Task: estimate the a mean-field microkinetic model on rev-vdW-DF2 (worse than guessing on published processes) result for the thermal ALD process for TaSi2 with TaBr5 as the first precursor and SiH4 as the second reactant on Si-terminated TaSi2(10-12) (doses: 10 Pa for 2 s then 100 Pa for 10 s, with 5 s purges) (remark: this model missed its lab check; some by-products' volatility is assumed; saturation is unsure, as dense layers rebuild the surface; no growth of TaSi2; that may be false, as this functional puts deposition too far uphill).
Answer: net Si growth per cycle (100 °C) 0.00 atoms/nm², net Ta growth per cycle (100 °C) 0.00 atoms/nm², net Si growth per cycle (200 °C) 0.20 atoms/nm² and net Ta growth per cycle (200 °C) 0.10 atoms/nm²

Q: What does a mean-field microkinetic model on optB88-vdW//rev-vdW-DF2 (worse than guessing on published processes) give for thermal ALD of TiSi2 on Si-terminated C54-TiSi2(111) from TiBr4, then SiH3N(CH3)2 (doses: 10 Pa for 2 s then 100 Pa for 10 s, with 5 s purges) (remark: this model missed its lab check; some by-products' volatility is assumed; saturation is unsure, as dense layers rebuild the surface; no growth of TiSi2, with solid SiC favoured; that may be false, as this functional puts deposition too far uphill)?
A: The net Si growth per cycle (100 °C) is 0.00 atoms/nm², the net Ti growth per cycle (100 °C) is 0.00 atoms/nm², the net Si growth per cycle (200 °C) is 0.00 atoms/nm² and the net Ti growth per cycle (200 °C) is 0.00 atoms/nm².